Simulation summary

According to r2SCAN, BaGaBO₃F₂ (space group P6₃/m) has a vibrational free energy (50 K) of 78 meV/atom, a vibrational free energy (100 K) of 76 meV/atom, a vibrational free energy (200 K) of 65 meV/atom, a vibrational free energy (298 K) of 47 meV/atom, a vibrational free energy (600 K) of -43 meV/atom and a vibrational free energy (1000 K) of -214 meV/atom. At the r²SCAN+U level, orthorhombic perovskite FeTmO₃ shows a vibrational free energy (50 K) of 62 meV/atom, a vibrational free energy (100 K) of 60 meV/atom, a vibrational free energy (200 K) of 51 meV/atom, a vibrational free energy (298 K) of 34 meV/atom, a vibrational free energy (600 K) of -56 meV/atom and a vibrational free energy (1000 K) of -230 meV/atom. According to r²SCAN+U, MnCs₂O₄ (space group Pnma) has a vibrational free energy (50 K) of 54 meV/atom, a vibrational free energy (100 K) of 48 meV/atom, a vibrational free energy (200 K) of 27 meV/atom, a vibrational free energy (298 K) of -3 meV/atom, a vibrational free energy (600 K) of -133 meV/atom and a vibrational free energy (1000 K) of -360 meV/atom. At the r2SCAN level, huntite-type TmAl₃B₄O₁₂ shows a vibrational free energy (50 K) of 109 meV/atom, a vibrational free energy (100 K) of 108 meV/atom, a vibrational free energy (200 K) of 104 meV/atom, a vibrational free energy (298 K) of 94 meV/atom, a vibrational free energy (600 K) of 37 meV/atom and a vibrational free energy (1000 K) of -88 meV/atom.